Experimentally, AgLuTe2 (trigonal, CuScS2 type, P3m1) has a density of 8.06 g/cm³ (X-ray).
Task: estimate the r2SCAN+rVV10 result for AgLuTe₂ in P4̄2₁m.
Answer: density 7.91 g/cm³, energy above competing phases 4 meV/atom and cohesive energy 4.16 eV/atom

Task: estimate the DFT-r2SCAN result for TaAgS₃ in Pmn2₁.
Answer: formation energy -0.76 eV per atom